In3Ag (I4/mmm) was studied in revPBE (remark: doubtful: it includes the strain energy of another functional's geometry), where its mixing enthalpy (reference states: In and Ag, both in space group I4/mmm) equals 40.62 meV per atom.